Calculated properties

formula, symmetry, system, method, density of states within about 0.2 eV of the Fermi level [states/eV per atom]
tetragonal NbZrPb2O6, P4/mmm, under uniaxial strain of +1% in the [001] direction, PW91, 0.331